First-principles data

MACE-MPA-0 (machine-learned potential) run on Co2BaB2 (space group I4/mmm) (remark: without LO-TO splitting) finished: top optical phonon = 555 cm-1
PET-MAD-S 1.6+D3(BJ) (machine-learned potential) run on FrTlCl3 (space group Fm-3m) (remark: without LO-TO splitting) finished: top optical phonon = 223 cm-1
PET-OMAD-S (machine-learned potential) run on Pt7Cu4 (space group P-1) (remark: without LO-TO splitting) finished: top optical phonon = 208 cm-1
GGA-PBEsol run on TlOsO3 (space group R-3) (remark: without LO-TO splitting) finished: top optical phonon = 643 cm-1
GGA-PBEsol run on InNb5 (space group P4/mmm) (remark: without LO-TO splitting) finished: top optical phonon = 223 cm-1
MACE-MPA-0 (machine-learned potential) run on In3CuSr (space group I4mm) (remark: without LO-TO splitting) finished: top optical phonon = 180 cm-1
PET-OMat-S (machine-learned potential) run on AuCu4 (space group Immm) (remark: without LO-TO splitting) finished: top optical phonon = 221 cm-1
SevenNet-0 (machine-learned potential) run on Pd2Sc3 (space group P4/mmm) (remark: without LO-TO splitting) finished: top optical phonon = 184 cm-1
SevenNet-0 (machine-learned potential) run on Pd3K2Se4 (space group Fmmm) (remark: without LO-TO splitting) finished: top optical phonon = 214 cm-1
PET-OMAD-S (machine-learned potential) run on Ba2AuSe (space group Cmcm) (remark: without LO-TO splitting) finished: top optical phonon = 130 cm-1
PET-OMat-S (machine-learned potential) run on ordered NaIn0.5Ga0.5Se2 (space group I-4) (remark: without LO-TO splitting) finished: top optical phonon = 232 cm-1
GGA-PBEsol run on Ni2Sc2Si (space group C2/c) (remark: without LO-TO splitting) finished: top optical phonon = 376 cm-1
MACE-MPA-0 (machine-learned potential) run on InAgCa2 (space group Fm-3m) (remark: without LO-TO splitting) finished: top optical phonon = 155 cm-1
GGA-PBEsol run on Zn2Au2Ti (space group Cmcm) (remark: without LO-TO splitting) finished: top optical phonon = 245 cm-1
PET-MAD-S 1.6 (machine-learned potential) run on IrSr2N2 (space group I4/mmm) (remark: without LO-TO splitting) finished: top optical phonon = 817 cm-1
PET-OMat-S (machine-learned potential) run on Ga3La (space group C2/m) (remark: without LO-TO splitting) finished: top optical phonon = 224 cm-1
GGA-PBEsol run on Sr2AgGe2 (space group C2/m) (remark: without LO-TO splitting) finished: top optical phonon = 204 cm-1
PET-OMat-S (machine-learned potential) run on Mn5VTa4 (space group P4/mmm) (remark: without LO-TO splitting) finished: top optical phonon = 334 cm-1
PET-OMat-S (machine-learned potential) run on NiPdCo2 (space group I-4m2) (remark: without LO-TO splitting) finished: top optical phonon = 244 cm-1
GGA-PBEsol run on Al2Fe2La2C (space group C2/m) (remark: without LO-TO splitting) finished: top optical phonon = 844 cm-1
GGA-PBEsol run on Co2AuCu3Sn6 (space group P312) (remark: without LO-TO splitting) finished: top optical phonon = 268 cm-1
GGA-PBEsol run on RuMoGe (space group P-6m2) (remark: without LO-TO splitting) finished: top optical phonon = 294 cm-1
PET-OMat-S+D3(BJ) (machine-learned potential) run on Bi5SbSe2Te7 (space group Cm) (remark: without LO-TO splitting) finished: top optical phonon = 155 cm-1
PET-OMat-S (machine-learned potential) run on MgBa2P2 (space group Cmc2_1) (remark: without LO-TO splitting) finished: top optical phonon = 287 cm-1